the formation of the CF3C⁺/O⁻ ion pair (cation rearranged) in electron collisions with free CF3CO molecules (parent molecule: trifluoroacetyl radical) was studied in PBE0-D3(BJ)//ωB97X-D3(BJ) (remark: not checked against measurements), where its E_th (thermochemical, 0 K) equals 15.10 eV.